Calculated properties

α-cristobalite-like carbon dioxide by DFT (PBEsol) => directionally averaged hole effective mass (harmonic mean) 1.403 m_0